DFT results

magnesium cluster (n = 2) on a bare monoclinic-phase HfO₂(1̄11) substrate, lowest total energy among the structures sampled, no cluster-surface reaction by r²SCAN+rVV10 (remark: this method missed its lab check) → energy per metal atom referenced to the bulk phase of the metal 0.75 eV, average energy per atom needed to remove all atoms of the cluster from the surface to vacuum as free atoms 1.06 eV
an O vacancy near the interface of Hf0.5Zr0.5O2/SiO2 on Si(001), 2.7 Å into the amorphous Hf0.5Zr0.5O2 from interface 2, the first interface of SiO2 with Hf0.5Zr0.5O2, at a site bonded to 1 Hf + 2 Zr by TASK (remark: one site in one model; a metastable level in HSE06; the same calculation in HSE06 missed its lab check) → ε(+1/0) − E_VBM, Si 0.74 eV
the reaction Ru(tmm)(CO)2* → Ru(CO)2* + tmm* on Al/Ru-terminated RuAl(110), tmm: trimethylenemethane by RPBE//rev-vdW-DF2 → E_a from the adsorbed reactant 0.42 eV
Nb2N in P-31m, Si migration by the interstitial mechanism by DFT (r2SCAN) → silicon Bader net charge in the minimum-energy state -1.20 e
Ge(111):Cl (1 ML Cl on the top Ge atoms) after adsorption of 14.4 O per nm², reaction H2O(g) → O(surface) + H2(g), simulation cell with a 1.25 nm² cross-section parallel to the surface by HSE06//r²SCAN+rVV10 (remark: r2SCAN+rVV10 missed its lab check on metals; a rebuilt layer, which a real surface needn't reach) → mean energy of reaction for building up this coverage from zero 0.37 eV
amorphous SiO2 with 4.1 OH per nm², etch step (*O)3Si(OH) + HF(g) + HF(g) → (*O)2SiF(OH) + *OH + HF(g) (HF breaking the Si-O back bond, with a second HF as the proton's relay), at a site where one Si atom starts bonded to O at 1.59, O at 1.61, O at 1.64, O at 1.65 Å, 1.45 nm² cell by r²SCAN+rVV10 (remark: not checked against measurements; one patch of a glass that a learned potential made; one site of one small amorphous model; the surface is metastable, as it has a lower form) → pre-reaction coadsorption energy of both molecules, negative when bound -1.47 eV
clean wurtzite ZnO(101̄0), ordered monolayer of the thiol C12H10S (R-SH → RS* + H*, R = biphenyl-4-yl, H* on a surface anion), packing density 3.98 molecules/nm², 2 per supercell by optB88-vdW on rev-vdW-DF2 geometries (remark: this kind of calculation missed its lab check; such changes were mostly too negative) → work function change upon coating (vacuum level shift, no band bending) -0.52 eV
a shorted capacitor of polar (Pca21) Hf0.5Zr0.5O2 (001) between V(110) electrodes, 8 cation planes thick, ordered alloy, bcc V strained to fit the film, abrupt single-domain model, polarization counted from cubic fluorite, polarized from bottom to top, with one O moved from the film's outermost layer into the electrode at the bottom interface, one per 79 Å², neutral cell by r²SCAN+rVV10 (remark: not checked against measurements) → defect-to-bottom-electrode electron transfer (Bader, electrode atoms only) -0.07, excess Bader electron count due to the defect, summed over the top electrode's own atoms -0.45, QTAIM charge of the moved O -1.38 e, penetration depth of the moved O into the electrode, measured from its first metal plane 3.04 Å
interstitial B at the Σ5 (310)[001] symmetric tilt grain boundary in θ-CuAl2, 1.1 solute atoms per nm² by r²SCAN + Landauer transport (remark: this method missed its lab check on pure metals' clean boundaries; may include another fault beside the boundary; may not be converged) → ΔRA relative to the clean boundary 0.115 fΩ m², resistance-area product 0.617 fΩ m², mean electron reflection probability 36.4 %, area-normalised Landauer conductance, G/A 0.5895 ×10¹⁵ S/m²
aqueous [TeO₂F₂(OH)₂]²⁻/[TeO₂F₂]²⁻ couple (2 H⁺ and 2 e⁻ consumed, 2 H₂O released) by PBE0-D3(BJ)/SMD//B3LYP-D4 with 12 explicit outer waters (remark: the method's mean absolute error on like measurements is 0.19 V) → standard electrode potential vs SHE 1.13 V
bare CoSi2(111), ending in a Si-Co-Si trilayer, ordered monolayer of the thiol C8H18S (R-SH → RS* + ½ H2, R = octyl), packing density 3.28 molecules/nm², 2 per supercell by r²SCAN+rVV10 on rev-vdW-DF2 geometries (remark: this kind of calculation missed its lab check; such changes were mostly too negative) → work function change upon coating -1.70 eV
the reaction Ir(C2H4)2(acac)* + H* → Ir(C2H4)2* + Hacac* on Ir(211), Hacac: acetylacetone (enol), acac: acetylacetonate by harmonic transition-state theory on RPBE//rev-vdW-DF2 (remark: DFT didn't follow the whole path) → log10 of the site-normalized forward rate constant in s⁻¹ at unit coverages, 200 °C 6.0, log10 of the site-normalized forward rate constant in s⁻¹ at unit coverages, 300 °C 7.2, log10 of the site-normalized forward rate constant in s⁻¹ at unit coverages, 400 °C 8.1, lg(k_rev/s⁻¹) at 300 °C, site-normalised, unit coverages -9.2
diamond cubic Si in Fd-3m, Se on Si's site next to interstitial Ni, charge +1, spin 1/2, about Cs symmetry, nucleus: Si with 4 Si at 2.35 to 2.36 Å, 7.89 Å from the atom with the most spin, mean of 2 alike by DD-PBE0 on HSE06 geometries (remark: probably depends on the cell's size) → atomic spin population (Voronoi partitioning) 0.011 electrons
3C-SiC in F-43m, B on C's site next to P on Si's site, 3C polytype, charge +1, spin 1/2, about Cs symmetry, nucleus: C with 4 Si at 1.87 to 1.89 Å, 3.15 Å from the atom with the most spin, mean of 2 alike by PBEsol on HSE06 geometries (remark: probably depends on the cell's size) → isotropic HFCC for ¹³C 1.40 MHz, dipolar part of the ¹³C hyperfine interaction, (A∥ − A_iso)/2 2.47 MHz, atomic spin population (Voronoi partitioning) 0.021 electrons
hydroxylated hexagonal La2O3(0001), with 10.0 OH per nm², band of the O-H stretch of weakly hydrogen-bonded OH bonded to two La (one mode per cell) at the reacting site before the step O-H* + HfCl4 → O-HfCl3* + HCl, 1.2 nm² cell by DFT (PBEsol) (remark: not checked against measurements; one of several forms of this termination; rough, from few k-points) → in-plane infrared intensity I_x + I_y per cell 8.3 km/mol
non-crystalline In–Ga–Zn oxide with [In]:[Ga]:[Zn] = 2:1:1, In atom (with a share of the trapped electrons; neighbours O at 2.19, 2.25, 2.25, 2.31 and 2.32 Å; nearest metal In at 2.85 Å; 3.73 Å from the defect) at an O vacancy holding one H (charge -1; as H on metal; the missing O was bonded to 1 In and 2 Ga; nearest metals Ga at 1.9 Å, Ga at 2.0 Å, In at 2.3 Å, In at 3.0 Å and Zn at 3.5 Å) by DFT (r2SCAN) (remark: such values missed their lab check, which had only other elements; a learned potential made the glass; it may ionize in a larger cell; metals trap two of the electrons, and in HSE06 such forms are almost never as stable as charge +1) → quadrupole coupling constant C_Q of ¹¹⁵In -209 MHz, asymmetry parameter of the nuclear quadrupole interaction 0.32
amorphous InGaZnO₄ quenched at 3 K/ps, O atom (neighbours In at 2.03 Å (which has 5 O), In at 2.13 Å (5 O), In at 2.20 Å (6 O); 2.76 Å from the defect) at an O vacancy (charge +2; the missing O was bonded to 1 In and 1 Ga; nearest metals In at 2.3 Å, Zn at 2.9 Å, Ga at 3.1 Å, In at 3.2 Å and In at 3.3 Å) by DFT (r2SCAN) (remark: such values missed their lab check; a learned potential made the glass; includes a lasting rearrangement of the glass) → C_Q (e²qQ/h) of ¹⁷O 4.68 MHz, asymmetry parameter of the nuclear quadrupole interaction 0.63
alpha-quartz GeO2 in P3121, Hf on Ge's site next to Hf on Ge's site, charge +1, spin 1/2, about C1 symmetry, nucleus: O with 1 Ge at 1.74 Å and 1 Hf at 1.94 Å, 2.54 Å from the atom with the most spin by hybrid DFT (HSE06) (remark: a lower, rearranged state exists) → ¹⁷O Fermi contact term -21.5 MHz, anisotropic part b of the ¹⁷O hyperfine interaction (A∥ = a_iso + 2b) -16.9 MHz, ¹⁷O NQCC -4.61 MHz, nuclear quadrupole coupling asymmetry η 0.23, atomic spin population (Voronoi partitioning) 0.096 electrons, s-projected spin magnetization within the atom's PAW sphere 0.003 electrons
pristine (110) surface of rutile SnO₂, ordered monolayer of the amine C8H19N (R-NH2 → RNH2*, R = octyl), packing density 4.66 molecules/nm², 2 per supercell by BEEF-vdW on rev-vdW-DF2 geometries (remark: not checked against measurements; sensitive to the slab's thickness; not every molecule is bonded to the surface) → monolayer formation energy per molecule from the uncoated substrate and the vapor (negative values favorable) -1.55 eV
theta-alumina, aluminum-site vacancy, at the Al site with 4 O neighbors (average distance 1.77 Å), spin moment 3 μB in the +2 charge state and 2 μB in the +1 charge state by hybrid DFT (HSE06) (remark: the same atoms are lower as another defect; the spin is unsure; from an extrapolated curve; such values missed their lab check) → lattice relaxation energy in charge state +2, starting from the relaxed structure of charge state +1 1.32 eV, Huang–Rhys factor in charge state +2, starting from the geometry of charge state +1 23
antipolar orthorhombic (Pbca) ZrO2 with Se on 6.25% of the anion sites, fully relaxed Zr₃₂O₆₀Se₄ supercell by HSE06 on r²SCAN+rVV10 geometries (remark: not checked against measurements) → energy relative to the polar o-phase (Pca2_1) 5.1 meV per formula unit
MoO₂Cl₂ on bare TiO₂ anatase (001), intact molecule, surface coverage 0.78 nm^-2 by r²SCAN+rVV10 (remark: partly dissociated, with a bond stretched by over 18%; the real surface's reconstruction is left out; the surface is metastable, as it has a lower form; a bond of the surface opens) → net QTAIM charge of the adsorbate -0.21 e, adsorbate-induced shift of the vacuum level 1.08 eV
amorphous In-Ga-O with In:Ga = 1:5, O atom (bonded to 3 Ga; 2.88 Å from the defect) (the higher in coupling of 2 such) at an O vacancy holding two H (charge 0; as two H on metals; the missing O was bonded to 3 Ga; nearest metals Ga at 1.9 Å, Ga at 1.9 Å, Ga at 2.1 Å, Ga at 3.1 Å and Ga at 3.6 Å) by DFT (r2SCAN) (remark: such values missed their lab check; a learned potential made the glass) → C_Q (e²qQ/h) of ¹⁷O 6.05 MHz, asymmetry parameter of the nuclear quadrupole interaction 0.27
amorphous Ga-Zn oxide (Ga:Zn = 1:5), Zn atom (bonded to 4 O at 1.92 to 2.02 Å), defect-free, quenched sample 7 by HSE06 on r²SCAN geometries (remark: such values missed their lab check; a learned potential made the glass) → nuclear quadrupole coupling constant C_Q of ⁶⁷Zn 25.7 MHz